| crystal | symmetry | case | theory | result |
|---|---|---|---|---|
| Pt1 Te2 | - | two-dimensional crystal | PBEsol | electron affinity (EA) 4.03 eV |
| Sc2Ir6B | Fm-3m | Y substituting for Sc, 1 in 8 | r2SCAN | length of lattice vector a 8.036 Å; mean dopant-site bond length (CN = 12) 2.885 Å; ΔV_atom/V_atom 0.926 % |